Simulation summary

With B2GP-PLYP-D3(BJ)//ωB97X-D3(BJ), we obtain for the gas-phase dissociative ionization e⁻ + SbHMe2 → SbHMe⁺ + CH3 + 2 e⁻ (remark: not checked against measurements) a thermochemical threshold energy at 0 K of 10.38 eV.